{"formula": "Cu(111) (clean surface)", "case": "C atom (in C4H13AlN; bonded to 3 H and C) of reacted AlH3(NEtMe2) (split into C4H13AlN (on Cu) and H (on Cu)), 1.14 nm⁻² coverage", "xc": "PBEsol ΔSCF on r2SCAN+rVV10 geometries", "remark": "not checked against measurements; other products may be lower; the hole is probably overscreened in this small cell", "core-level C 1s binding-energy shift (relative to C bonded to 3 H and C in gaseous AlH3(NEtMe2), after adding the adsorbate-free surface's work function) [eV]": -0.73}
{"formula": "bare cubic TaN(100), distorted", "case": "surface Ta atom (bonded to 5 N, and to Cl of the adsorbate; 0.6 Å below the adsorbate-free surface's top heavy atom) beside reacted Cl2 (split into 2 × Cl (on Ta)), coverage 0.65 per nm²", "xc": "r2SCAN+rVV10", "remark": "the thin slab distorts; the surface is metastable, as it has a lower form; other products may be lower", "d_min(Ta–N) [Å]": 2.21, "maximum bond distance r_max(Ta–N) [Å]": 2.36, "bond length between surface Ta and adsorbate Cl [Å]": 2.41}
{"formula": "a free-standing (011) film of 8 cation layers cut from monoclinic (P21/c) ZrO2", "case": "at +3% biaxial strain, bare", "xc": "r2SCAN+rVV10", "remark": "the same calculation in HSE06 missed its lab check; the k-mesh can miss a band edge", "ionisation energy from the bulk band edge (mean of both faces) [eV]": 6.20}
{"formula": "gaseous Ru(dmpd)", "case": "name: (2,4-dimethylpentadienyl)ruthenium", "xc": "binary-encounter-Bethe (BEB) theory on Hartree-Fock orbitals with an ωB97M-V threshold", "remark": "not checked against measurements; Hartree-Fock's electronic state may differ from DFT's", "total cross section for ionization by electron impact at 8 eV [Å²]": 0.498, "total cross section for ionization by electron impact at 10 eV [Å²]": 1.24, "total cross section for ionization by electron impact at 12 eV [Å²]": 2.59, "total cross section for ionization by electron impact at 15 eV [Å²]": 5.01, "total cross section for ionization by electron impact at 20 eV [Å²]": 9.93, "total cross section for ionization by electron impact at 30 eV [Å²]": 16.9}
{"formula": "carborundum (SiC)", "sg": "P63mc", "case": "tin occupying the silicon site at a single Shockley fault with (3,1) stacking on the (0001) plane, 4H stacking, Zhdanov indices ordered towards the Si face, total charge 0 e", "xc": "r2SCAN (VASP)", "QTAIM charge of Sn in the site adjacent to the fault plane [e]": 1.5, "minimum Sn–C separation for the site nearest the fault plane [Å]": 2.085, "distance of the Sn atom from its nominal position when occupying the site nearest the fault plane [Å]": 0.00, "net atomic charge of Sn from Bader analysis, far from the fault [e]": 1.5, "minimum Sn–C distance far from the fault plane [Å]": 2.087, "Sn off-site displacement (far from the fault plane) [Å]": 0.00}
{"formula": "periclase (magnesium monoxide)", "case": "Cl–vacancy pair moving on the O sublattice, path: the lowest for long-range travel, charge +3", "xc": "r²SCAN", "remark": "a rival form or path lies close; an unconfirmed saddle; not checked against measurements", "minimum eigenvalue of ΔP_ij = P_ij(saddle) − ⟨P_ij(ground state)⟩, averaged over orientations, P being the elastic dipole tensor (positive for expansion) [eV]": -4.2, "middle eigenvalue of ΔP = P_saddle − ⟨P_ground state⟩, with ⟨ ⟩ the average over orientations (positive for lattice expansion) [eV]": 2.0, "highest principal value of the activation elastic dipole tensor (saddle point minus orientation-averaged ground state, positive for expansion) [eV]": 17.4}
{"formula": "a (111) superlattice of perovskite SrTiO3 and CaHfO3", "case": "1 and 1 cation planes in turn, stress-free, space group Pc", "xc": "r2SCAN+rVV10", "remark": "not checked against measurements", "mean Ti–X distance (X = bonded atom) [Å]": 1.964, "minimum bond length around Ti [Å]": 1.948, "effective coordination number (ECN) of titanium": 6, "maximum Ti displacement from the ideal position [Å]": 0.01, "maximum O displacement from the ideal position [Å]": 0.50}
{"formula": "amorphous In-Ga-Zn-O (In:Ga:Zn = 4:2:3)", "case": "Zn atom (bonded to 4 O; 3.89 Å from the defect) at interstitial H (charge -1; as H on metal; nearest metals In at 1.8 Å, In at 2.0 Å, Ga at 2.8 Å, Zn at 3.3 Å and Zn at 3.4 Å)", "xc": "r²SCAN", "remark": "such values missed their lab check; a learned potential made the glass; usually not the lowest form at this charge; includes a lasting rearrangement of the glass", "⁶⁷Zn C_Q [MHz]": -25.4, "electric field gradient asymmetry parameter": 0.69}
{"formula": "gas-phase reaction HfCl2Br2⁻ → HfCl2Br + Br⁻", "xc": "ωB97M-V//ωB97X-D3(BJ)", "remark": "not checked against measurements", "dissociation energy D_0 [eV]": 2.50}
{"formula": "F interstitial in amorphous In-Ga-Zn-O (In:Ga:Zn = 5:1:6)", "case": "charge: -1, species: fluoride, F neighbors: Zn 2.06 Å, Zn 2.10 Å", "xc": "r²SCAN", "remark": "a learned potential made the glass", "highest local vibrational mode frequency of the defect (harmonic, frozen host) [1/cm]": 326, "Bader charge on that F atom [e]": -0.81}
{"formula": "free pair of neutral vanadium and tantalum atoms", "case": "energetically lowest electronic state obtained", "xc": "scalar-relativistic r2SCAN", "highest occupied one-electron energy level at an internuclear separation of 0.3 Å [eV]": -4.50, "highest occupied one-electron energy level at an internuclear separation of 0.35 Å [eV]": -4.23, "highest occupied one-electron energy level at an internuclear separation of 0.4 Å [eV]": -5.31, "highest occupied one-electron energy level at an internuclear separation of 0.45 Å [eV]": -5.12, "highest occupied one-electron energy level at an internuclear separation of 0.5 Å [eV]": -4.66, "highest occupied one-electron energy level at an internuclear separation of 0.6 Å [eV]": -4.27}
{"formula": "bixbyite In2O3(111) ALD starting surface with 3.4 bridging hydroxyls (OH) per nm²", "case": "reaction O-H* + Si2Cl6 → O-Si(SiCl3)Cl2* + HCl (first ligand exchange; SiCl3 = trichlorosilyl), 1.78 nm² slab cell", "xc": "r2SCAN+rVV10", "remark": "not checked against measurements; other bonds change too", "reaction energy ΔE, separated reactants → separated products [eV]": -1.15}
{"formula": "wurtzite GaN", "sg": "P63mc", "case": "interstitial H next to interstitial N, charge 0", "xc": "r²SCAN", "remark": "such values missed their lab check, which had only other elements", "ΔE_B(Ga 2p) relative to the perfect crystal (initial state, mean of 2 atoms 2.0 Å from the defect centre) [eV]": 0.08, "ΔE_B(Ga 2p) w.r.t. perfect bulk (initial-state approx., 1 atom, 2.4 Å from defect center) [eV]": -0.15, "ΔE_B(Ga 2p) w.r.t. perfect bulk (initial-state approx., 1 atom, 2.8 Å from defect center) [eV]": 0.07, "ΔE_B(Ga 2p) w.r.t. perfect bulk (initial-state approx., 1 atom, 2.9 Å from defect center) [eV]": 0.12, "ΔE_B(Ga 2p) w.r.t. perfect bulk (initial-state approx., 1 atom, 3.0 Å from defect center) [eV]": 0.13, "ΔE_B(Ga 2p) w.r.t. perfect bulk (initial-state approx., 1 atom, 3.2 Å from defect center) [eV]": -0.24}
{"formula": "the aqueous cleavage of the Ti-O bond of TiF3-OTi(OH)3 (a cluster model of TiO2) by HCl", "case": "3 further explicit waters, etchant at 1 mol/L, its parts already together, a path on which the metal first binds the new group", "xc": "ωB97M-V/C-PCM//B3LYP-D4", "remark": "this method missed its lab check; the metal has fewer neighbors than in many solids, so may react far more easily than its film; the metal may hold too few waters; ωB97M-V's barriers on metals are below measured ones; forms with a further bridge, which can be much lower, were left out", "ΔG‡ at 25 °C (maximum rise in G from the reactants or any prior minimum) [kJ/mol]": 57.8, "log10(k_Eyring/s⁻¹) per bond at 25 °C with 1 mol/L pre-associated etchant": 2.7}
{"formula": "gas-phase reaction AlCl(NMe2)2 → AlCl(NMe2) + NMe2", "xc": "PBE0-D3(BJ)", "remark": "not checked against measurements", "bond dissociation energy at 298 K (as an enthalpy) [kJ/mol]": 357.8, "entropy of reaction at 298 K and 1 bar [J/(mol K)]": 193}
{"formula": "clean Mo(110) surface after uptake of 14.3 F atoms/nm²", "case": "removal of one surface atom as MoF4(g), lateral cell area of 0.84 nm²", "xc": "RPBE//r2SCAN+rVV10", "remark": "not checked against measurements; an upper bound", "energy cost of removal at the easiest site found, with any ligands abstracted from the surface [eV]": 3.40}
{"formula": "Si(100)-(2×1), with one Cl on each dimer atom", "case": "PH3 adsorbed, 1.18 nm² cell, gas at 10 Pa", "xc": "transition-state theory on optB88-vdW//r2SCAN+rVV10", "remark": "not checked against measurements", "log10(equilibrium coverage) of the molecularly adsorbed species at 250 °C, as a fraction of sites and with reactions neglected": -7.9}
{"formula": "NO adsorbed on amorphous Si3N4 with 4.3 NH2 and 4.3 NH per nm²", "case": "molecularly adsorbed at 0.86 per nm²", "xc": "r2SCAN+rVV10", "remark": "one small patch, and a learned potential made the glass; the surface is metastable, as it has a lower form", "E_def,surf [eV]": 0.02, "molecular deformation energy on adsorption [eV]": 0.01, "interaction energy of the strained adsorbate and surface in the distortion/interaction analysis [eV]": -0.37, "non-local van der Waals contribution to the adsorption energy [eV]": -0.14, "ΔZPVE upon adsorption [eV]": 0.02, "highest harmonic wavenumber of the adsorbate [1/cm]": 1816}
{"formula": "a-InGaZnO4 (cooling rate 270 K/ps)", "case": "Ga atom (neighbours O at 1.84, 1.85, 1.87 and 1.88 Å; nearest metal Ga at 3.07 Å; 3.31 Å from the defect) at an O vacancy (charge +1; the missing O was bonded to 2 In and 1 Ga; nearest metals In at 1.1 Å, In at 2.4 Å, Ga at 2.9 Å, Ga at 3.3 Å and Zn at 3.7 Å)", "xc": "r²SCAN", "remark": "a learned potential made the glass; the structure isn't a minimum in HSE06; this form is never the stable one in HSE06", "s-orbital spin population in the atom's PAW sphere [electrons]": 0.002, "p-orbital spin population in the atom's PAW sphere [electrons]": -0.001, "d-projected spin population within the atomic PAW sphere [electrons]": 0.002}
{"formula": "CH3NCCH2 adsorbed on Si-terminated NiSi2(111)", "xc": "rev-vdW-DF2", "remark": "this method missed its lab check", "ΔE_ads (negative for stable adsorption) [eV]": -2.13, "energy of formation from CH4(g), NH3(g) and H2(g) [eV]": 2.98}
{"formula": "bare InP(110)", "case": "surface In atom (bonded to 3 P; 0.7 Å below the surface's top heavy atom; one of 6 alike)", "xc": "HSE06 ΔSCF on r2SCAN+rVV10 geometries", "XPS chemical shift of In 3d5/2 from the substrate component [eV]": 0.33}
{"formula": "w-Al0.75Sc0.25N with mutually compensating cation and nitrogen vacancies (2.08% and 2.08% of the respective sublattices)", "case": "zero stress, single Al35Sc12N47 SQS, monodomain state", "xc": "HSE", "piezoelectric charge constant d33 [pm/V]": 19.2, "piezoelectric charge constant d31 [pm/V]": -6.3, "piezoelectric charge constant d15 [pm/V]": -2.1, "effective piezoelectric coefficient d33,f of a clamped film along c [pm/V]": 12.04}
{"formula": "perovskite-phase BaSnO3", "case": "(111)-oriented film under -2% biaxial strain, space group C2/c, pseudocubic setting with a ≤ b ≤ c", "xc": "LDA", "remark": "the same calculation in r2SCAN+rVV10 missed its lab check; its symmetry isn't settled; r2SCAN+rVV10 missed a lab check of how strain shifts anatase's soft mode", "frequency of the soft mode polarized along a [1/cm]": 128, "frequency of the soft mode polarized along b [1/cm]": 128, "wavenumber of the soft transverse optical phonon polarised along c [1/cm]": 147, "fractional soft-mode contribution to ε_ion along a": 0.15, "ratio of the soft-mode dielectric strength to the ionic permittivity along b": 0.15, "relative weight of the soft mode in the phonon part of the permittivity (E ∥ c)": 0.17}
{"formula": "free-standing (001) slab of monoclinic (P21/c) HfO2 with 8 cation layers", "case": "2 F in place of one O, substitution density 2 per 26 Å² on each surface", "xc": "one-shot HSE06 on r2SCAN+rVV10 orbitals and geometries", "remark": "not checked against measurements; the k-mesh can miss a band edge", "mean IE of the two faces [eV]": 10.27, "electron affinity χ (two-surface average) [eV]": 4.43, "calculated band gap (counting any surface states) [eV]": 5.84}